Computed values

| compound | symmetry | functional | result |
|---|---|---|---|
| SrRh₆SiBi₃ | P-6m2 | DFT (r2SCAN) | resistivity × MFP, worst axis 29.1 ×10⁻¹⁶ Ω m² |
| In₈PtY₂ | P4/mmm | DFT (r2SCAN) | resistivity × MFP, worst axis 29.3 ×10⁻¹⁶ Ω m² |
| Cr₃MoB₄ | Imm2 | DFT (r2SCAN) | resistivity × MFP, worst axis 26.1 ×10⁻¹⁶ Ω m² |
| Ga₂MgGe | P4/mmm | DFT (r2SCAN) | resistivity × MFP, worst axis 7.42 ×10⁻¹⁶ Ω m² |
| Ta3V2Mo | Cmmm | DFT (r2SCAN) | resistivity × MFP, worst axis 21.2 ×10⁻¹⁶ Ω m² |
| Zr₂Ge | I4/mmm | DFT (r2SCAN) | resistivity × MFP, worst axis 21.2 ×10⁻¹⁶ Ω m² |
| MoHfGe | Pnma | DFT (r2SCAN) | resistivity × MFP, worst axis 28.5 ×10⁻¹⁶ Ω m² |
| Al₄GaZn₄ | I4/mmm | DFT (r2SCAN) | resistivity × MFP, worst axis 6.99 ×10⁻¹⁶ Ω m² |
| Ni₂CoLa | R3m | DFT (r2SCAN) | resistivity × MFP, worst axis 41.3 ×10⁻¹⁶ Ω m²; degree of spin polarization of the current 85 % |
| RuZr₃Sc₃Te₂ | P-62m | DFT (r2SCAN) | resistivity × MFP, worst axis 47.9 ×10⁻¹⁶ Ω m² |
| PdTeSe | P2₁/m | DFT (r2SCAN) | resistivity × MFP, worst axis 22.0 ×10⁻¹⁶ Ω m² |
| Pt₆CoGe | Fmmm | DFT (r2SCAN) | resistivity × MFP, worst axis 22.6 ×10⁻¹⁶ Ω m² |
| Pt₃Co | P4/mmm | DFT (r2SCAN) | resistivity × MFP, worst axis 9.66 ×10⁻¹⁶ Ω m²; degree of spin polarization of the current 14 % |
| LiRhCu6 | P-6m2 | DFT (r2SCAN) | resistivity × MFP, worst axis 12.9 ×10⁻¹⁶ Ω m² |
| InAgY₄O | Cmcm | DFT (r2SCAN) | resistivity × MFP, worst axis 159 ×10⁻¹⁶ Ω m² |
| Y4HfZn5 | P4/mmm | DFT (r2SCAN) | resistivity × MFP, worst axis 30.7 ×10⁻¹⁶ Ω m² |
| WCo3 | I4/mmm | DFT (r2SCAN) | resistivity × MFP, worst axis 34.7 ×10⁻¹⁶ Ω m² |
| Mg₂ScGe | P4/mmm | DFT (r2SCAN) | resistivity × MFP, worst axis 17.6 ×10⁻¹⁶ Ω m² |
| Sn₃Au₄CaBa₂ | P-4m2 | DFT (r2SCAN) | resistivity × MFP, worst axis 36.1 ×10⁻¹⁶ Ω m² |
| AuAgLa | Pmma | DFT (r2SCAN) | resistivity × MFP, worst axis 19.0 ×10⁻¹⁶ Ω m² |
| Ir₂Ca₂B | Immm | DFT (r2SCAN) | resistivity × MFP, worst axis 49.8 ×10⁻¹⁶ Ω m² |
| In₅Pd₃Sc₂ | Cmc2₁ | DFT (r2SCAN) | resistivity × MFP, worst axis 45.6 ×10⁻¹⁶ Ω m² |
| NiFe₂Ge₂ | Pmma | DFT (r2SCAN) | resistivity × MFP, worst axis 23.9 ×10⁻¹⁶ Ω m² |
| BiZrHf | P4/nmm | DFT (r2SCAN) | resistivity × MFP, worst axis 33.2 ×10⁻¹⁶ Ω m² |
| RuCa₃O₆ | R-3 | DFT (r2SCAN) | resistivity × MFP, worst axis 116 ×10⁻¹⁶ Ω m²; degree of spin polarization of the current 100 % |
| Ni₂BaAsP | I4mm | DFT (r2SCAN) | resistivity × MFP, worst axis 28.1 ×10⁻¹⁶ Ω m² |
| NbAgAu2 | P4/mmm | DFT (r2SCAN) | resistivity × MFP, worst axis 14.0 ×10⁻¹⁶ Ω m² |
| Sr3PtGe3 | C2/m | DFT (r2SCAN) | resistivity × MFP, worst axis 77.6 ×10⁻¹⁶ Ω m² |
| Al₂Ga₂Ag₇ | Imm2 | DFT (r2SCAN) | resistivity × MFP, worst axis 17.3 ×10⁻¹⁶ Ω m² |
| MoVY₂Si₂C | Cm | DFT (r2SCAN) | resistivity × MFP, worst axis 30.3 ×10⁻¹⁶ Ω m² |
| Cu2GeSe3 | P31m | DFT (r2SCAN) | resistivity × MFP, worst axis 58.9 ×10⁻¹⁶ Ω m² |
| AlIn₃Sc₄ | P4/mmm | DFT (r2SCAN) | resistivity × MFP, worst axis 23.1 ×10⁻¹⁶ Ω m² |